Computed values

* Ca2Pd4P3 in No. 119: r2SCAN meta-GGA volume 17.9 Å³ per atom
* Sr2HgAs2 in No. 59: r²SCAN+rVV10 volume 28.4 Å³ per atom
* Sc2Rh2H in No. 123: r2SCAN meta-GGA volume 13.9 Å³ per atom
* AlSiTe3 in P-31m: r²SCAN+D4 volume 29.4 Å³ per atom
* SbAs3S6 in P-1: r²SCAN+rVV10 volume 24.3 Å³ per atom
* Zr2ONCl2 in No. 160: rev-vdW-DF2 volume 17.4 Å³ per atom
* RbPbCl3 in R3c: r²SCAN+rVV10 volume 33.5 Å³ per atom
* Li4PdHg2Cd in No. 160: r2SCAN meta-GGA volume 17.2 Å³ per atom
* BiThTe in P4/nmm: vdW-DF-cx volume 30.5 Å³ per atom
* BiNiTe in No. 198: r2SCAN meta-GGA volume 22.5 Å³ per atom
* LiBa2Sb3 in No. 107: r²SCAN+rVV10 volume 31.7 Å³ per atom
* LiSbO2 in C2/c: r2SCAN meta-GGA volume 14.0 Å³ per atom
* Pt3Bi2Te2 in R-3m: r²SCAN+rVV10 volume 24.4 Å³ per atom
* ZrMo3 in No. 223: r2SCAN meta-GGA volume 17.4 Å³ per atom
* LiSbS2 in No. 12: r²SCAN+rVV10 volume 22.0 Å³ per atom
* SnTaO3F in No. 33: r2SCAN meta-GGA volume 14.3 Å³ per atom